{"compound": "Pt2HgCd", "space_group": "P4/mmm", "method": "HSE06", "calculated bandgap [eV]": 0.0}
{"compound": "RuV2O5", "space_group": "P1, no. 1", "method": "r²SCAN+U", "V/N [Å³/atom]": 10}
{"compound": "CrFeGe", "space_group": "P-3m1, no. 164", "method": "r²SCAN", "maximum local magnetic moment [μ_B]": 3.22, "μ0M [T]": 0.31, "absolute spin polarisation at the Fermi level [%]": 6, "lowest energy among non-FM spin configurations, referenced to FM [meV per magnetic atom]": -178}
{"compound": "V2FeAl", "space_group": "F-43m", "system": "j: 0.45, double counting: fixed, bands: r2scan, kelvin: 600", "method": "r²SCAN+DMFT at 600 K with J = 0.45 eV and a fixed double counting", "magnetic-ion contribution to the states at the poorer edge of the DMFT gap (0 if there is no gap or a wide band sets it) [%]": 0.00}
{"compound": "Mn3Al2B3", "space_group": "Cmcm, no. 63", "method": "r²SCAN", "net magnetic moment μ [Bohr magnetons per atom]": 0.0}
{"compound": "dibismuth trisulfate (Bi2(SO4)3)", "space_group": "C2/c, no. 15", "method": "r²SCAN+rVV10", "crystallographic density Dx [g/cm³]": 4.96, "energy relative to the most stable decomposition products [meV/atom]": -34, "E_coh per atom [eV per atom]": 4.37, "experiment": "Bi2(SO4)3 (phase not stated): density = 5.08 g/cm³"}
{"compound": "ordered Sr0.5Ca0.5GeO3", "space_group": "Pmc21, no. 26", "method": "r²SCAN", "calculated Eg^dir [eV]": 1.99}
{"compound": "CaPtP2F2", "space_group": "P21/c, no. 14", "system": "no spin", "method": "r²SCAN", "V/N [Å³/atom]": 15}